{"formula": "tetragonal MgSc4Co5", "sg": "No. 123", "xc": "DFT (PBEsol)", "formation energy [eV/atom]": -0.25}
{"formula": "orthorhombic V2TiMoS8", "sg": "No. 25", "xc": "DFT (LDA)", "remark": "doubtful: it includes the strain energy of another functional's geometry", "formation energy [eV/atom]": -1.21}
{"formula": "NbPbAs", "sg": "P4/nmm", "xc": "DFT (PBEsol)", "formation energy [eV/atom]": 0.20}
{"formula": "BaSrPb2Se4", "sg": "P2/m", "xc": "hybrid DFT (HSE06)", "remark": "doubtful: it includes the strain energy of another functional's geometry", "formation energy [eV/atom]": -1.42}
{"formula": "triclinic La4InGa3O12", "sg": "No. 2", "xc": "DFT (r2SCAN)", "formation energy [eV/atom]": -2.96}
{"formula": "orthorhombic VCu3", "sg": "No. 59", "xc": "SOGGA11", "formation energy [eV/atom]": 0.15}
{"formula": "cubic K2TaBr6", "sg": "No. 225", "xc": "DFT (r2SCAN)", "formation energy [eV/atom]": -1.56}
{"formula": "orthorhombic RhAlCu2", "sg": "No. 25", "xc": "r2SCAN+SOC", "formation energy [eV/atom]": -0.27}
{"formula": "tetragonal Ag2CuSn", "sg": "No. 123", "xc": "RPA@r2SCAN", "formation energy [eV/atom]": 0.05}
{"formula": "monoclinic HfZrS2Se2", "sg": "No. 12", "xc": "rev-vdW-DF2", "formation energy [eV/atom]": -1.54}
{"formula": "rhombohedral Ge3Ga2Te6", "sg": "No. 166", "xc": "rev-vdW-DF2", "formation energy [eV/atom]": -0.13}
{"formula": "GeSi4C5", "sg": "P3m1", "xc": "DFT (r2SCAN)", "formation energy [eV/atom]": -0.21}
{"formula": "hexagonal Nb2Cu3Ir", "sg": "No. 194", "xc": "OFR2", "remark": "doubtful: it includes the strain energy of another functional's geometry", "formation energy [eV/atom]": -0.09}
{"formula": "orthorhombic Sr2SnSb2", "sg": "No. 71", "xc": "DFT (r2SCAN)", "formation energy [eV/atom]": -0.87}
{"formula": "monoclinic Ta2MoTe6", "sg": "No. 12", "xc": "vdW-DF2", "formation energy [eV/atom]": -0.20}
{"formula": "BaSrPt2Pb6", "sg": "Amm2", "xc": "r2SCAN+SOC", "formation energy [eV/atom]": -0.51}
{"formula": "tetragonal SiO2", "sg": "No. 141", "case": "input structure in space group I41/amd", "xc": "hybrid DFT (HSE06)", "remark": "doubtful: it includes the strain energy of another functional's geometry", "formation energy [eV/atom]": -2.91, "measured": "SiO2 (amorphous, vitreous): formation enthalpy = -903.49 kJ/mol (298 K)"}
{"formula": "tetragonal CoIrSi4", "sg": "No. 123", "xc": "PET-OMat-S (machine-learned potential)", "formation energy [eV/atom]": -0.46}
{"formula": "tetragonal Lu2SnO", "sg": "No. 129", "xc": "SevenNet-0 (machine-learned potential)", "formation energy [eV/atom]": -1.87}
{"formula": "BaVBr6", "sg": "R-3", "xc": "DFT (LDA)", "remark": "doubtful: it includes the strain energy of another functional's geometry", "formation energy [eV/atom]": -1.77}
{"formula": "Ti4C2PSe", "sg": "P-6m2", "xc": "hybrid DFT (HSE06)", "formation energy [eV/atom]": -1.19}
{"formula": "trigonal NbHfSTe3", "sg": "No. 156", "xc": "r2SCAN+rVV10", "formation energy [eV/atom]": -0.85}
{"formula": "tetragonal Pb2GeO4", "sg": "No. 139", "xc": "BEEF-vdW", "formation energy [eV/atom]": -1.31}
{"formula": "trigonal Co7RuNi2", "sg": "No. 156", "xc": "DFT (PBEsol)", "formation energy [eV/atom]": 0.06}
{"formula": "trigonal Sn3P2Se6", "sg": "No. 147", "xc": "hybrid DFT (HSE06)", "remark": "doubtful: it includes the strain energy of another functional's geometry", "formation energy [eV/atom]": -0.20}
{"formula": "trigonal TlPbSbBr6", "sg": "No. 149", "xc": "DFT (PBEsol)", "formation energy [eV/atom]": -0.89}
{"formula": "monoclinic RuWO5", "sg": "No. 15", "xc": "DFT (PBEsol)", "formation energy [eV/atom]": -1.36}
{"formula": "Ag2PtI3Br", "sg": "Amm2", "xc": "SCAN", "formation energy [eV/atom]": -0.25}
{"formula": "monoclinic Co3PdTe8", "sg": "No. 12", "xc": "hybrid DFT (HSE06)", "remark": "doubtful: it includes the strain energy of another functional's geometry", "formation energy [eV/atom]": -0.25}
{"formula": "PbSn4S5", "sg": "R-3m", "xc": "PET-MAD-S 1.6 (machine-learned potential)", "formation energy [eV/atom]": -0.48}
{"formula": "Co5Pt4Ni", "sg": "Pmmm", "xc": "DFT (PBEsol)", "formation energy [eV/atom]": -0.05}
{"formula": "orthorhombic KCd2F5", "sg": "No. 71", "xc": "DFT (PBEsol)", "formation energy [eV/atom]": -2.30}